DFT results

crystal	symmetry	case	method	remark	self-trapping energy E_ST [eV]
Al₃YN₄	Cm	excess electron self-trapped as a small polaron	r2SCAN meta-GGA	no self-trapped carrier was found	0.00